Calculated properties

When the (11-20) surface of InBiO3 (#161) (8.8 Å film) is calculated with LDA (remark: doubtful: it includes the strain energy of another functional's geometry), the surface energy is 1.17 J/m².
We ran BEEF-vdW on the (110) surface of Al5NiPd4 (#123) (4.2 Å film) (remark: doubtful: it includes the strain energy of another functional's geometry) and found that its surface energy is 1.34 J/m².
We ran PET-OMat-S (machine-learned potential) on the (101) surface of Fe4CoAl (P4/mmm) (10.7 Å film) and found that its surface energy is 2.33 J/m².
When the (100) surface of Zn2CdTe3 (#36) (19.7 Å film) is calculated with LDA (remark: doubtful: it includes the strain energy of another functional's geometry), the surface energy is 0.43 J/m².